* polar orthorhombic HfO<sub>2</sub> (Pca2<sub>1</sub>), titanium incorporated on the hafnium sublattice paired with carbon incorporated on the oxygen sublattice (TiHf–CO), charge +1, spin 1/2, on the O site with 3 Hf at a mean 2.10 Å, about C1 symmetry, nucleus: O with 2 Hf at 2.03 to 2.08 Å and 1 Ti at 2.17 Å, 2.78 Å from the atom with the most spin: r2SCAN on HSE06 geometries (remark: this charge is never the stable one; the electron may be partly the host's own; in a test radical the isotropic part was over 25% off the all-electron value) isotropic ¹⁷O HFCC -8.49 MHz, anisotropic ¹⁷O hyperfine coupling constant b (A∥ = a + 2b) -3.56 MHz